Computed values

Q: What does DFT-HSE06 give for PbCa4O5 (space group I4) (on the lattice of Sr4PbO5)?
A: The computed band gap is 3.8 eV.